crystal; space group; method; result
Ba2ScRhO6; Fm-3m; r2SCAN meta-GGA; "field gradient Vzz (Ba) 0.00 ×10²¹ V/m²; field gradient Vzz (Sc) 0.00 ×10²¹ V/m²; field gradient Vzz (Rh) 0.00 ×10²¹ V/m²; field gradient Vzz (O) 8.07 ×10²¹ V/m²; field gradient's asymmetry (O) 0.00; quadrupole coupling size (O) 4.99 MHz"
Rb3CdBr5; I4/mcm; r2SCAN+rVV10; "field gradient Vzz (Cd) -2.76 ×10²¹ V/m²; field gradient's asymmetry (Cd) 0.00"
CsK3Cd2Pb2; Pm; r2SCAN meta-GGA; "field gradient Vzz (Cs) -4.51 ×10²¹ V/m²; field gradient's asymmetry (Cs) 0.25; quadrupole coupling size (Cs) 0.374 MHz; highest NQR line (Cs) 0.080 MHz; field gradient Vzz (Cd) -22.4 ×10²¹ V/m²; field gradient's asymmetry (Cd) 0.20"
La3Pt2Ag2Ge4; Immm; r2SCAN meta-GGA; "field gradient Vzz (Ag) -2.40 ×10²¹ V/m²; field gradient's asymmetry (Ag) 0.75"
BaGa2Ge2; Cmcm; r2SCAN meta-GGA; "field gradient Vzz (Ba) -2.81 ×10²¹ V/m²; field gradient's asymmetry (Ba) 0.39; quadrupole coupling size (Ba) 16.0 MHz; highest NQR line (Ba) 8.22 MHz; field gradient Vzz (Ga) 3.27 ×10²¹ V/m²; field gradient's asymmetry (Ga) 0.78"
CaEu2(BO3)2; C2/m; r2SCAN meta-GGA; "field gradient Vzz (Ca) -2.72 ×10²¹ V/m²; field gradient's asymmetry (Ca) 0.46; quadrupole coupling size (Ca) 2.68 MHz; highest NQR line (Ca) 0.561 MHz; field gradient Vzz (Eu) 7.84 ×10²¹ V/m²; field gradient's asymmetry (Eu) 0.13"
Y4SiAsS2; P2/m; r2SCAN meta-GGA; "field gradient Vzz (Si) -0.26 ×10²¹ V/m²; field gradient's asymmetry (Si) 0.94; field gradient Vzz (As) 1.89 ×10²¹ V/m²; field gradient's asymmetry (As) 0.28; quadrupole coupling size (As) 14.2 MHz; highest NQR line (As) 7.20 MHz"
K2TlGaF6; R-3; r2SCAN meta-GGA; "field gradient Vzz (Ga) -0.082 ×10²¹ V/m²; field gradient's asymmetry (Ga) 0.00; quadrupole coupling size (Ga) 0.338 MHz; highest NQR line (Ga) 0.169 MHz; field gradient Vzz (F) 8.49 ×10²¹ V/m²; field gradient's asymmetry (F) 0.04"
MoRh6In; P4/mmm; r2SCAN meta-GGA; "field gradient Vzz (Mo) 0.37 ×10²¹ V/m²; field gradient's asymmetry (Mo) 0.00; quadrupole coupling size (Mo) 0.199 MHz; highest NQR line (Mo) 0.060 MHz; field gradient Vzz (In) 3.46 ×10²¹ V/m²; field gradient's asymmetry (In) 0.00"
Sc2NiP; Amm2; r2SCAN meta-GGA; "field gradient Vzz (Ni) 2.60 ×10²¹ V/m²; field gradient's asymmetry (Ni) 0.42; quadrupole coupling size (Ni) 10.2 MHz; highest NQR line (Ni) 5.24 MHz; field gradient Vzz (P) -1.71 ×10²¹ V/m²; field gradient's asymmetry (P) 0.02"
MgRuZn; Imma; r2SCAN meta-GGA; "field gradient Vzz (Mg) -0.79 ×10²¹ V/m²; field gradient's asymmetry (Mg) 0.47; quadrupole coupling size (Mg) 3.79 MHz; highest NQR line (Mg) 1.09 MHz; field gradient Vzz (Ru) 7.07 ×10²¹ V/m²; field gradient's asymmetry (Ru) 0.82"
PdSb3; Im-3; r2SCAN+rVV10; "field gradient Vzz (Pd) -0.71 ×10²¹ V/m²; field gradient's asymmetry (Pd) 0.00; quadrupole coupling size (Pd) 11.3 MHz; highest NQR line (Pd) 3.38 MHz; field gradient Vzz (Sb) 8.00 ×10²¹ V/m²; field gradient's asymmetry (Sb) 0.82"
MgHf4S8; C2/m; r2SCAN meta-GGA; "field gradient Vzz (Mg) -0.67 ×10²¹ V/m²; field gradient's asymmetry (Mg) 0.02; quadrupole coupling size (Mg) 3.23 MHz; highest NQR line (Mg) 0.969 MHz"
Ti3NbZn2; Cmmm; r2SCAN meta-GGA; "field gradient Vzz (Nb) -2.12 ×10²¹ V/m²; field gradient's asymmetry (Nb) 0.84; quadrupole coupling size (Nb) 16.4 MHz; highest NQR line (Nb) 2.57 MHz"
Fe3AlGe; R-3m; r2SCAN meta-GGA; "field gradient Vzz (Ge) -17.3 ×10²¹ V/m²; field gradient's asymmetry (Ge) 0.00; quadrupole coupling size (Ge) 81.9 MHz; highest NQR line (Ge) 13.6 MHz"
BaAgPuSe3; Cmcm; r2SCAN+rVV10; "field gradient Vzz (Ag) 2.47 ×10²¹ V/m²; field gradient's asymmetry (Ag) 0.98; field gradient Vzz (Ba) -1.46 ×10²¹ V/m²; field gradient's asymmetry (Ba) 0.19; quadrupole coupling size (Ba) 8.34 MHz; highest NQR line (Ba) 4.19 MHz"